Calculated properties

At the rev-vdW-DF2 level, Mo15Zr8TeO64 (Cm) shows a magnetic moment of 0.0 μB per atom. According to DFT (r2SCAN), AlIr3Pr2 (P63/mmc) (remark: 4f moments left out) has a magnetic moment of 0.0 μB per atom.